| Crystal | Symmetry | Theory | Result |
|---|---|---|---|
| K2U2NpS6 | C2/m, #12 | HSE06 | calculated minimum direct band gap 0.55 eV |
| Fr2CoS2 | Ibam, #72 | HSE06 | calculated minimum direct band gap 3.12 eV; calculated SOC-corrected band gap 3.11 eV |
| BaSrCrSnO6 | F-43m | HSE06 | calculated minimum direct band gap 2.29 eV; calculated SOC-corrected band gap 2.17 eV |
| Na2Sc2Sb2O | I4/mmm | HSE06 | calculated minimum direct band gap 0.15 eV; calculated SOC-corrected band gap 0.00 eV |
| SrAg2F4 | Cmmm | HSE06 | calculated minimum direct band gap 2.93 eV; calculated SOC-corrected band gap 2.84 eV; calculated E_g^dir (with SOC) 2.85 eV |
| SrAgZn2F8 | I-4, #82 | HSE06 | calculated minimum direct band gap 2.30 eV |
| Ba2Cu2CoO2S2 | I4/mmm, #139 | HSE06 | calculated minimum direct band gap 2.36 eV |
| TlAs4O6Br | P6/mmm, #191 | HSE06 | calculated minimum direct band gap 4.69 eV; calculated SOC-corrected band gap 4.33 eV; calculated E_g^dir (with SOC) 4.64 eV |